orthorhombic Y4MgSn4 (Pnma) was studied in r2SCAN, where its mean Y Bader volume equals 18.1 Å³, its mean Mg Bader volume equals 7.9 Å³ and its mean Sn Bader volume equals 40.3 Å³. Within r²SCAN+U, tetragonal InCrAsO6 (P4_2nm) is found to have a mean In Bader volume of 10.8 Å³, a mean Cr Bader volume of 7.1 Å³, a mean As Bader volume of 6.0 Å³ and a mean O Bader volume of 11.6 Å³. ScPt5 (P-62m) was studied in r2SCAN, where its mean Sc Bader volume equals 9.3 Å³ and its mean Pt Bader volume equals 17.1 Å³. Within r2SCAN, Co3Ir5 (Cmmm) is found to have a mean Co Bader volume of 9.5 Å³ and a mean Ir Bader volume of 15.3 Å³. YPo (Fm-3m) was studied in r²SCAN+rVV10, where its mean Y Bader volume equals 18.4 Å³ and its mean Po Bader volume equals 44.3 Å³. Ba2La3S6 (C2/m) was studied in r²SCAN+rVV10, where its mean Ba Bader volume equals 28.1 Å³, its mean La Bader volume equals 21.9 Å³ and its mean S Bader volume equals 35.2 Å³. Within r²SCAN+U, monoclinic uranium pentoxide (U2O5) (C2/c) is found to have a mean U Bader volume of 15.9 Å³ and a mean O Bader volume of 16.2 Å³. Within r2SCAN, tetragonal Mg2In9Bi (P4/mmm) is found to have a mean Mg Bader volume of 8.7 Å³, a mean In Bader volume of 28.7 Å³ and a mean Bi Bader volume of 31.9 Å³. orthorhombic NiCu2Au (Pmmm) was studied in r2SCAN, where its mean Ni Bader volume equals 11.5 Å³, its mean Cu Bader volume equals 10.9 Å³ and its mean Au Bader volume equals 17.5 Å³. orthorhombic Mg2Ir2Al (Immm) was studied in r2SCAN, where its mean Mg Bader volume equals 5.8 Å³, its mean Ir Bader volume equals 32.7 Å³ and its mean Al Bader volume equals 7.0 Å³. triclinic C9H17NO3 (P-1) was studied in r²SCAN+rVV10, where its mean C Bader volume equals 7.5 Å³, its mean H Bader volume equals 5.8 Å³, its mean O Bader volume equals 15.8 Å³ and its mean N Bader volume equals 13.8 Å³. Within r2SCAN, trigonal LaSc2O2N (P-3m1) is found to have a mean La Bader volume of 20.4 Å³, a mean Sc Bader volume of 8.9 Å³, a mean O Bader volume of 12.4 Å³ and a mean N Bader volume of 14.4 Å³. Within r2SCAN, cubic dicobalt arsenide (Co2As) (Fm-3m) is found to have a mean Co Bader volume of 11.6 Å³ and a mean As Bader volume of 14.7 Å³. Within r2SCAN, rhombohedral Ba2Ag2Au15 (R-3m) is found to have a mean Ba Bader volume of 24.4 Å³, a mean Ag Bader volume of 17.8 Å³ and a mean Au Bader volume of 20.3 Å³. Within r2SCAN, monoclinic Sc3Rh7P4 (C2/m) is found to have a mean Sc Bader volume of 10.2 Å³, a mean Rh Bader volume of 16.5 Å³ and a mean P Bader volume of 14.7 Å³. monoclinic HfPN3 (C2/c) was studied in r2SCAN, where its mean Hf Bader volume equals 10.4 Å³, its mean P Bader volume equals 3.5 Å³ and its mean N Bader volume equals 13.4 Å³. Within r²SCAN+rVV10, monoclinic CsNiNpSe3 (P2_1/m) is found to have a mean Cs Bader volume of 37.2 Å³, a mean Ni Bader volume of 13.8 Å³, a mean Np Bader volume of 20.9 Å³ and a mean Se Bader volume of 34.6 Å³. monoclinic Zr2Ta3Ga4 (P2_1/c) was studied in r2SCAN, where its mean Zr Bader volume equals 15.5 Å³, its mean Ta Bader volume equals 17.4 Å³ and its mean Ga Bader volume equals 18.9 Å³. Mn2Fe2NiIrAl2 (P-4m2) was studied in r2SCAN, where its mean Mn Bader volume equals 10.7 Å³, its mean Fe Bader volume equals 13.8 Å³, its mean Ni Bader volume equals 15.8 Å³, its mean Ir Bader volume equals 23.8 Å³ and its mean Al Bader volume equals 5.9 Å³. MnCu2Zn6 (C2/m) was studied in r2SCAN, where its mean Mn Bader volume equals 12.2 Å³, its mean Cu Bader volume equals 13.4 Å³ and its mean Zn Bader volume equals 13.5 Å³. orthorhombic Rb2CaCl3F (Immm) was studied in r²SCAN+rVV10, where its mean Rb Bader volume equals 28.5 Å³, its mean Ca Bader volume equals 12.2 Å³, its mean Cl Bader volume equals 35.9 Å³ and its mean F Bader volume equals 18.6 Å³. Within r2SCAN, tetragonal WMo2PtN (P4/mmm) is found to have a mean W Bader volume of 13.9 Å³, a mean Mo Bader volume of 13.2 Å³, a mean Pt Bader volume of 19.9 Å³ and a mean N Bader volume of 7.9 Å³. Within r²SCAN+U, Fr2KMn2F7 (I4/mmm) is found to have a mean Fr Bader volume of 36.9 Å³, a mean K Bader volume of 19.4 Å³, a mean Mn Bader volume of 9.8 Å³ and a mean F Bader volume of 15.1 Å³. monoclinic V6C5 (C2/m) was studied in r2SCAN, where its mean V Bader volume equals 8.7 Å³ and its mean C Bader volume equals 10.8 Å³. tetragonal Y2IrAu3Ga4 (P-4m2) was studied in r2SCAN, where its mean Y Bader volume equals 16.0 Å³, its mean Ir Bader volume equals 22.7 Å³, its mean Au Bader volume equals 24.9 Å³ and its mean Ga Bader volume equals 15.0 Å³. monoclinic Pd8SbAs2 (C2/m) was studied in r2SCAN, where its mean Pd Bader volume equals 16.5 Å³, its mean Sb Bader volume equals 18.3 Å³ and its mean As Bader volume equals 13.8 Å³. Within r2SCAN, orthorhombic BaLa2Ru (Pmmn) is found to have a mean Ba Bader volume of 50.3 Å³, a mean La Bader volume of 35.6 Å³ and a mean Ru Bader volume of 33.7 Å³. Sr2Pd4ZnGe3 (P-4m2) was studied in r2SCAN, where its mean Sr Bader volume equals 18.2 Å³, its mean Pd Bader volume equals 21.9 Å³, its mean Zn Bader volume equals 15.5 Å³ and its mean Ge Bader volume equals 19.2 Å³. tetragonal Pd8Bi (I4/mmm) was studied in r2SCAN, where its mean Pd Bader volume equals 15.6 Å³ and its mean Bi Bader volume equals 17.7 Å³. tetragonal EuIrSi3 (I4mm) was studied in r2SCAN, where its mean Eu Bader volume equals 17.7 Å³, its mean Ir Bader volume equals 25.6 Å³ and its mean Si Bader volume equals 14.9 Å³. Within r2SCAN, orthorhombic W5Cr (Cmmm) is found to have a mean W Bader volume of 16.1 Å³ and a mean Cr Bader volume of 11.1 Å³. Within r²SCAN+rVV10, ilmenite-type TiSnO3 is found to have a mean Ti Bader volume of 6.7 Å³, a mean Sn Bader volume of 26.3 Å³ and a mean O Bader volume of 14.0 Å³.